Simulation summary

4H-SiC (P6₃mc), Ptᵢ center, 4H polytype, charge -1, spin 1/2, about C1 symmetry, nucleus: Pt with 3 C at 2.01 to 2.30 Å and 5 Si at 2.13 to 2.60 Å, part of the defect, 2.13 Å from the atom with the most spin by HSE06 (remark: transition-metal guests' couplings missed their lab check) => principal component of A(¹⁹⁵Pt) with the smallest absolute value 13.4 MHz, middle-magnitude principal ¹⁹⁵Pt HFCC -41.3 MHz, ¹⁹⁵Pt hyperfine A-tensor eigenvalue of greatest magnitude -46.2 MHz, core-polarization contribution to the isotropic ¹⁹⁵Pt hyperfine coupling 5.47 MHz